Within GGA-PBEsol, YMoN₃ (yttrium molybdenum nitride) (Ama2, no. 40) (ε_biax = +1.5% in the (010) plane, all other strains zero) is found to have an E_strain of 6.502 meV/atom and a mean biaxial stress (tension positive) of 4.648 GPa.

ZnO (F-43m) (+2.4% uniaxial strain along [001]) was studied in GGA-PBEsol, where its E_strain equals 1.173 meV/atom and its σ_uniaxial (tensile > 0) equals 1.436 GPa.

Zn₂Be₃SeTe₄ (R3m, no. 160) (uniaxial ε_[112̄0] = -2.25%, ε⊥ = 0) was studied in GGA-PBEsol, where its E_strain equals 4.121 meV/atom and its σ_uniaxial (tensile > 0) equals -2.579 GPa.

K2NiF4-type dibarium stannate (under biaxial strain of -0.8% in the (001) plane) was studied in GGA-PBEsol, where its E_strain equals 1.312 meV/atom and its mean biaxial stress (tension positive) equals -1.650 GPa.

AlB₂N₃ (Imm2, no. 44) (under biaxial strain of +1% in the (010) plane) was studied in LAK, where its E_strain equals 2.675 meV/atom and its mean biaxial stress (tension positive) equals 6.705 GPa.

Within optB88-vdW, Zn₄MgSSe₄ (I4̄m2, no. 119) ([001] axis strained uniaxially by +2%) is found to have an E_strain of 1.317 meV/atom and a σ_uniaxial (tensile > 0) of 0.895 GPa.

Within GGA-PBEsol, ordered Sn₀.₂₅Si₀.₇₅ (R3̄m, no. 166) (under biaxial strain of +1.5% in the (0001) plane) is found to have an E_strain of 5.309 meV/atom and a mean biaxial stress (tension positive) of 2.377 GPa.

Within GGA-PBEsol, Sn₂GeSe₃ (P3m1, no. 156) (under biaxial strain of +0.8% in the (112̄0) plane) is found to have an E_strain of 0.902 meV/atom and a mean biaxial stress (tension positive) of 0.704 GPa.

Ba₂GaNbO₆ (barium gallium niobium oxide) (Fm3̄m, no. 225) (under biaxial strain of -3% in the (111) plane) was studied in optB88-vdW, where its E_strain equals 28.03 meV/atom and its mean biaxial stress (tension positive) equals -11.40 GPa.

ordered Si₀.₅Ge₀.₅ (P6̄m2, no. 187) (under biaxial strain of +1% in the (0001) plane) was studied in OFR2, where its E_strain equals 1.714 meV/atom and its mean biaxial stress (tension positive) equals 2.123 GPa.

Within r2SCAN+D3(BJ), MgZn3S2Se2 (R3m) (+1% uniaxial strain along [0001]) is found to have an E_strain of 0.722 meV/atom and a σ_uniaxial (tensile > 0) of 1.076 GPa.

Within HSE, B1 tantalum monocarbide ([110] axis strained uniaxially by +3%) (remark: doubtful) is found to have an E_strain of 15.65 meV/atom.

LiBiS2 (R-3m) (+1.5% biaxial strain in the (0001) plane, other dimensions held) was studied in GGA-PBEsol, where its E_strain equals 3.559 meV/atom and its mean biaxial stress (tension positive) equals 1.820 GPa.

Within r2SCAN+D3(BJ)-ATM, Zn3MoO6 (R3) (+2% biaxial strain in the (0001) plane) is found to have an E_strain of 7.284 meV/atom and a mean biaxial stress (tension positive) of 4.834 GPa.

L12 trinickel silicide ([110] axis strained uniaxially by +1%) was studied in PET-OMAD-S (machine-learned potential), where its E_strain equals 0.935 meV/atom and its σ_uniaxial (tensile > 0) equals 2.821 GPa.

Within GGA-PBEsol, CdZnSnSe₄ (cadmium zinc tin selenide) (I4̄, no. 82) (under biaxial strain of +2% in the (001) plane) is found to have an E_strain of 2.757 meV/atom and a mean biaxial stress (tension positive) of 0.811 GPa.